r2SCANh run on Po3Se2S4 (space group P1, no. 1) (remark: doubtful: it includes the strain energy of another functional's geometry) finished: enthalpy of mixing ΔH_mix from the C2/m end members PoSe2 and PoS2 = 5.796 meV/atom